Computed values

| crystal | symmetry | system | theory | remark | result |
|---|---|---|---|---|---|
| TiAlN$_2$ (titanium aluminum nitride) | I4$_1$/amd, No. 141 | Rh diffusing by the vacancy mechanism, atomically ordered alloy, impurity substituting for nitrogen and paired with a vacant nitrogen site | r²SCAN | not checked against measurements | vacancy–solute binding energy, positive for attraction 1.15 eV |
| amorphous indium-gallium oxide (1:2 In:Ga) | - | O atom (bonded to 2 In and 1 Ga; to 3 In and 1 Ga without the defect; 1.53 Å from the defect) at interstitial H (charge +1; as a hydroxyl; nearest metals Ga at 2.3 Å, In at 2.4 Å, In at 2.6 Å, Ga at 2.7 Å and In at 2.9 Å) | r²SCAN | not checked against measurements; a learned potential made the glass; without the cell's charged background, about 0.2 eV higher per unit of positive charge; with the core hole its sign may differ | O 1s XPS binding energy shift (initial-state approximation) referenced to the mean of all O sites in the defect-free film -0.12 eV; initial-state oxygen 1s core-electron binding energy minus that of the same atom without the defect 0.20 eV |